Calculated properties

A sheet of Hf2Zr2TiSe10 (Cm) (1 layer) was studied in rVV10, where its formation energy from the elements equals -1.1 eV per atom.
Within HISS, the trigonal MgBeZn2Te4 (11-20) surface (#156) (6.4 Å thick film) is found to have an ionization potential (IP) of 6.3 eV.
Ta4GaTe3SeS4 (R3m) was studied in r²SCAN (remark: doubtful: the cell and its end members may not have kept one structure), where its formation energy referenced to the F-43m phases of Ta4GaTe4S4 and Ta4GaSe4S4 equals 6.791 meV/atom.
Within MGGAC, orthorhombic YHfCu10 (#47) is found to have a density of states within about 0.4 eV of the Fermi energy of 0.576 states/eV per atom.
Within DD-RSH-CAM, tetragonal InGa2Al3P6 (#115) is found to have a computed maximum gap around the Fermi energy of 2.483 eV and a computed gap between the highest occupied and lowest unoccupied levels of 2.483 eV.
RhPt2Ga2 (P-3m1) was studied in mTASK, where its density of states within about 0.2 eV of the Fermi energy equals 0.192 states/eV per atom.
Within r²SCAN, a neutral vacant Lu site in hexagonal LuAl3C3 (#194) (calculated in a cell of 56 atoms) is found to have a mean outward displacement of first-shell atoms from the defect site of 0.109 Å and a largest host-atom relaxation distance of 0.291 Å.
A Ti atom occupying a Hf lattice site (site 2 of 2) in rhombohedral Hf5NbN6 (#155) (site fraction 1/20) was studied in r²SCAN, where its density of states within about 0.4 eV of the Fermi energy equals 0.281 states/eV per atom.
Within r²SCAN+SOC, a Mo atom occupying a Hf lattice site in rhombohedral Sc4Hf3TaN8 (#166) (site fraction 1/6) is found to have a density of states within about 0.4 eV of the Fermi energy of 0.259 states/eV per atom.
A 2D form of monoclinic WMo3Se4Te4 (#8) (1 monolayer) was studied in rVV10 (remark: doubtful), where its EA equals 4.3 eV.
Within r²SCAN+SOC, Pt substituting for Cu (site 3 of 3) in NiCu2Zn3 (P-3m1) (1 in 12) (remark: doubtful) is found to have a substitutional energy of -0.9 eV.
Sb substituting for S (next to 1 Hf and 2 Zr) in HfZr3S4Se4 (P3) (1 in 12) was studied in HSE06+D3(BJ) (remark: doubtful), where its computed maximum gap around the Fermi energy equals 0.440 eV.
A Ga atom occupying an In lattice site in hexagonal CaAu2In (#194) (site fraction 1/8) was studied in DFT-LDA, where its density of states within about 0.4 eV of the Fermi energy equals 0.390 states/eV per atom.
the L12-ordered AgCu3 (1 1 1) surface (6.4 Å thick film) was studied in TM (remark: doubtful: it includes the strain energy of another functional's geometry), where its specific surface energy equals 1.7 J m⁻².
monoclinic SnSi2Ge3 (#12) was studied in HSE, where its CBM effective mass equals 0.07 m₀.
Within r²SCAN+rVV10, orthorhombic WMoSeTe3 (#31) is found to have a volume per atom of 24 Å3/atom.
Within Stillinger-Weber (force field), Cd5S4Se (I-4) is found to have a lowest optical phonon frequency at Γ (imaginary shown as negative) of 116.7 cm-1.
The (100) surface of WCo3 (Pmmn) (4.0 Å film) was studied in HSE, where its net spin moment equals 0.8 Bohr magnetons per atom.
tetragonal TiNbCu (#129) was studied in BEEF-vdW, where its density of states within about 0.4 eV of the Fermi energy equals 0.911 states/eV per atom.
Within MS-PBEl, rhombohedral CsRhSe2 (#160) (remark: doubtful: it includes the strain energy of another functional's geometry) is found to have a formation energy from the elements of -0.7 eV per atom.
Within r²SCAN, a (11-20) film of Sr2AsI (about 9 Å thick (on the ordered crystal's own axes), with P for the outermost As) is found to have an EA of 1.8 eV.
Within r²SCAN, an O atom occupying a F lattice site in trigonal PtAgF6 (#163) (x_O = 8.33%) is found to have a density of states within about 0.4 eV of the Fermi energy of 0.606 states/eV per atom.
the tetragonal AgSn (1 0 0) surface (#87) (10.6 Å thick film) was studied in PET-OMAD-S (machine-learned potential), where its specific surface energy equals 0.7 J m⁻².
Within HSEsol, a 2D form of trigonal ZrP2O6F2 (#164) (2 layers thick) is found to have a computed direct band gap of 6.046 eV.
Within r²SCAN, Li substituting for Mo in γ-MoC (P-6m2) (1 in 18) is found to have a cell length a of 2.918 Å, a lattice constant c of 2.801 Å, an average bond length at the dopant site (6 nearest neighbors) of 2.288 Å and a volume change per atom of -0.146 %.
Within GGA-PBEsol, a neutral vacant Nb site in Nb2InC MAX phase (calculated in a cell of 32 atoms) is found to have a mean outward displacement of first-shell atoms from the defect site of -0.006 Å and a largest host-atom relaxation distance of 0.078 Å.
CsRb3Au4 (R-3m) was studied in HSE, where its cell length a equals 6.002 Å, its lattice constant c equals 29.47 Å, its volumetric mass density equals 6.380 g/cm3, its avg. NN distance rNN equals 3.620 Å and its closest atom–atom distance equals 3.606 Å.
Within HSE, orthorhombic Ba5SrTi4O14 (#38) is found to have a volumetric mass density of 5.914 g/cm3, an avg. NN distance rNN of 2.155 Å, a cell length a of 5.623 Å, a unit-cell parameter b of 5.623 Å, a lattice constant c of 21.13 Å and an average bond length from Sr to its 9 closest atoms of 2.732 Å.
Within GGA-PBEsol, a (100) film of GdVO4 (about 7 Å thick) is found to have a computed energy gap of 3.1 eV.
Within SCAN, tetragonal Ti2NiSi2 (#127) is found to have a density of states within about 0.4 eV of the Fermi energy of 0.536 states/eV per atom.
tetragonal Rh2CuAl3 (#123) was studied in r²SCAN, where its cell length a equals 2.959 Å, its lattice constant c equals 8.994 Å, its volumetric mass density equals 7.386 g/cm3, its avg. NN distance rNN equals 2.571 Å and its closest atom–atom distance equals 2.567 Å.
The (11-20) surface of Ta2VC2 (R-3m) (4.6 Å film) was studied in GGA-PBEsol, where its work function Φ equals 3.8 eV.